Simulation summary

Compound & Symmetry & Case & Theory & Remark & Result \\
\hline
WMoSSe₃ & P3m1, no. 156 & -1.5% biaxial strain in the (0001) plane & PBE+D3(BJ) & - & hole mass (harmonic mean over directions) 0.967 m_e; energy relative to the unstrained cell 6.914 meV/atom; mean in-plane stress, positive in tension -3.841 GPa \\
In₄AlPAs₄ & Cm, no. 8 & -3% biaxial strain in the (010) plane, other dimensions held & DFT (r2SCAN) & - & hole mass (harmonic mean over directions) 0.160 m_e; energy relative to the unstrained cell 24.42 meV/atom; mean in-plane stress, positive in tension -5.170 GPa \\
CdZnSSe & P3m1, no. 156 & - & DFT-LDA & - & hole mass (harmonic mean over directions) 0.284 m_e \\
KClF₂ & R3̄m, no. 166 & - & DFT (PBEsol) & - & hole mass (harmonic mean over directions) 2.401 m_e \\
SrIn₂TiO₆ & R32, no. 155 & on the lattice of SrLa2TiO6 & LAK & - & hole mass (harmonic mean over directions) 1.026 m_e \\
matlockite-type SrFCl & - & +1.2% biaxial strain in the (001) plane & DFT (r2SCAN) & doubtful & hole mass (harmonic mean over directions) 1.590 m_e \\
W₃MoO₁₂ & P4mm, no. 99 & - & WC & doubtful & hole mass (harmonic mean over directions) 1.665 m_e \\
KLaHf2O6 & Amm2 & - & DFT (r2SCAN) & - & hole mass (harmonic mean over directions) 1.367 m_e \\
LiAgTaNbO₆ & R3, no. 146 & -1% uniaxial strain along [1-100] & DFT (PBE) & doubtful & hole mass (harmonic mean over directions) 1.901 m_e \\
SnGeSi₂O₈ & Immm, no. 71 & - & DFT (PBEsol) & - & hole mass (harmonic mean over directions) 1.343 m_e \\
BaB₂ZrO₆ & R3̄, no. 148 & -3% biaxial strain in the (0001) plane & PW91 & doubtful & hole mass (harmonic mean over directions) 2.442 m_e \\
Y₂AlN₃ & P3̄m1, no. 164 & at 8 GPa & WC & doubtful: the gap is so narrow that the bands may be inverted & hole mass (harmonic mean over directions) 0.417 m_e \\
HfTiO₄ & P2₁, no. 4 & -1% uniaxial strain along [100] & DFT (PBE) & doubtful & hole mass (harmonic mean over directions) 2.716 m_e \\
HfPtS₄ & P2/m, no. 10 & - & PBE+D3(BJ) & - & hole mass (harmonic mean over directions) 0.573 m_e; shear modulus (Hill average) 25.67 GPa; Young's modulus (Hill average) 63.90 GPa; Poisson's ratio (Hill average) 0.245 \\
GaAlP₂ & P3m1, no. 156 & +2.4% biaxial strain in the (11-20) plane & DFT (PBEsol) & - & hole mass (harmonic mean over directions) 0.276 m_e \\
Al2PCl & P3m1 & - & revTPSS & - & hole mass (harmonic mean over directions) 1.484 m_e \\
cubic CsGeCl₃ & Pm3̄m, no. 221 & - & DFT (r2SCAN) & - & hole mass (harmonic mean over directions) 0.090 m_e; shear modulus (Hill average) 17.12 GPa; Young's modulus (Hill average) 43.35 GPa; elastic constant C11 64.08 GPa; elastic constant C12 14.32 GPa \\
MgZnO₂ & R3̄m, no. 166 & +1.2% uniaxial strain along [0001] & DFT (PBE) & - & hole mass (harmonic mean over directions) 1.087 m_e; energy relative to the unstrained cell 1.079 meV/atom; uniaxial stress, positive in tension 3.165 GPa \\
Mg2AsF & R3m & - & DFT (PBE) & - & hole mass (harmonic mean over directions) 0.279 m_e \\
WMoS₂Se₂ & P3m1, no. 156 & at 1 GPa & GLLB-SC & - & hole mass (harmonic mean over directions) 0.794 m_e \\
Cd₅HgZn₂Se₈ & P3m1, no. 156 & - & PBE+D3(BJ) & - & hole mass (harmonic mean over directions) 0.166 m_e \\
Na₂HgO₂ & I4/mmm, no. 139 & +0.8% biaxial strain in the (001) plane & WC & doubtful & hole mass (harmonic mean over directions) 1.917 m_e \\
MgSc₂Se₄ & Fd3̄m, no. 227 & on the lattice of MgSc2S4 & DFT (PBE) & - & hole mass (harmonic mean over directions) 0.358 m_e \\
α-cristobalite SiO₂ & - & +1% uniaxial strain along [110] & DFT (PBEsol) & - & hole mass (harmonic mean over directions) 1.721 m_e; energy relative to the unstrained cell 0.045 meV/atom; uniaxial stress, positive in tension 0.534 GPa \\